Computed values

Crystal, Functional, Total energy change from the initial state [eV]
"Si: silicon with 2 N, 1 Si and 1 H added, in charge state +1, structure 88e163", PBEsol, -1.29